{"compound": "BaTmF5", "space_group": "C2/c", "method": "r2SCAN shifted to the HSE06 gap", "remark": "4f levels left out", "direct absorption onset at α = 1 μm⁻¹ [eV]": 9.78, "calculated offset of the absorption onset above the band gap [eV]": 0.13, "direct absorption onset at α = 10 μm⁻¹ [eV]": 10.19, "589 nm absorption coefficient due to k-conserving transitions [per μm]": 0.00, "ideal solar cell efficiency for a 0.5 μm thick absorber with direct absorption only [%]": 0.0}